Computed values

Within transition-state theory on ωB97M-V//r2SCAN+rVV10, the reaction O-H* + Ru(EtCp)2 → O-Ru(EtCp)* + EtCpH (Ru(EtCp)2 = bis(ethylcyclopentadienyl)ruthenium) at a full inhibitor layer of CF3COOH (bound by CF3COOH + OH* → C2O2F3* + H2O; 3.4 per nm²) on amorphous SiO₂ with 4.1 OH/nm² (1.45 nm² cell, gas at 10 Pa) (remark: not checked against measurements; a higher saddle may lie on the way; crowded by its periodic images; from a constrained structure, not a true saddle; one patch of a glass that a learned potential made; the separated products may be too high; the slab has a lower form; with estimated vibrations) is found to have a log10 of the net rate per site in s⁻¹, ignoring competing reactions (150 °C) of -39.3, a log10 of the net rate per site in s⁻¹, ignoring competing reactions (250 °C) of -32.4 and a log10 of the net rate per site in s⁻¹, ignoring competing reactions (350 °C) of -27.7.